First-principles data

A neutral Fe vacancy in L10 NiFe (P4/mmm) (32-atom cell) was studied in DFT (PBEsol), where its density of electronic states g(E) within roughly 0.4 eV on either side of the Fermi level equals 0.857 states/eV per atom, its electron spin polarization in an energy window around EF equals -31.81 %, its net spin magnetization integrated over the cell equals 48.47 μB and its largest on-site spin moment equals 2.705 μB.

Within DFT-LDA, I substituting for Te (site 5 of 5) in CuSb2GaTe5 (P3m1) (1 in 20) (remark: doubtful: it includes the strain energy of another functional's geometry) is found to have a substitutional energy of -0.5 eV.

Sr2TiSnO6 (Fm-3m, no. 225) was studied in DFT-LDA (remark: doubtful: it includes the strain energy of another functional's geometry), where its ΔEf equals -3.0 eV per atom.

The (11-20) surface of InAlPAs (R3m) (8.2 Å film) was studied in DFT-LDA, where its E_vac − E_CBM equals 4.2 eV.

Within DFT (PBE), N substituting for O (next to 1 Ti) in Ba2ZrTiO6 (P4mm) (1 in 24) is found to have a net spin magnetization integrated over the cell of 1 μB and a largest on-site spin moment of 0.719 μB.

Within DFT (PBEsol), the (010) surface of TaW2Mo3 (Cmm2) (6.7 Å film) is found to have a workfunction of 4.9 eV.

A sheet of Ge2TeSe was studied in vdW-DF-cx (remark: doubtful: it includes the strain energy of another functional's geometry), where its ΔE_mix vs. isostructural 2D GeSe and 2D GeTe equals 12.53 meV atom⁻¹.

MgCdSSe (P3m1) was studied in HSE06@PBE, where its calculated Eg^dir equals 2.611 eV.

Ag3Sn(100) surface (Pmmn, no. 59) (thickness t = 7.2 Å) was studied in DFT (PBE), where its density of electronic states g(E) within roughly 0.2 eV on either side of the Fermi level equals 0.296 states/eV per atom.

Within r2SCAN meta-GGA, H_i[0] in Y3Au2 (P4/mbm, no. 127) (30-atom supercell, Au-rich conditions) (remark: doubtful: it includes the strain energy of another functional's geometry) is found to have an E_form of -0.9 eV.

Within DFT (PBE), Ge_Al in InGaAlAs3 (Pmm2, no. 25) (on 1 of 4 sublattice sites) is found to have a calculated HOMO-LUMO energy gap ΔEHL of 0.000 eV.

Fe_Re in hcp rhenium (on 1 of 36 sublattice sites) was studied in DFT (PBEsol), where its substitutional energy equals 0.1 eV.